Task: estimate the r²SCAN result for a regular Si-O bond near the HfSiO4/Si(001) interface (0.1 Å into the Si from interface 1, the upper (001) face of Si against HfSiO4, total charge 0, reaction: Si-O + HF → Si-F + H-O) (remark: one path at one site in one model; the end is hardly a minimum; not checked against measurements).
Answer: energy change from the isolated neutral site and gaseous HF to the final state 1.23 eV